DFT results

At the r2SCAN on HSE06 geometries level, Li on Al's site next to a vacancy of N in wurtzite AlN (P63mc) (charge +2, spin 1/2, about Cs symmetry, nucleus: N with 3 Al at 1.82 to 1.85 Å and 1 Li at 1.86 Å, 3.31 Å from the atom with the most spin, mean of 2 alike) shows a quadrupolar coupling constant C_Q for nitrogen-14 of -0.58 MHz and an integrated spin magnetization in the atom's Voronoi volume of 0.073 electrons.